Calculated properties

OH on clean Ni(111), not dissociated, surface concentration 1.20E14 cm-2 by rev-vdW-DF2 => shortest bond length between an O atom of the adsorbate and an Ni atom of the surface 1.96 angstrom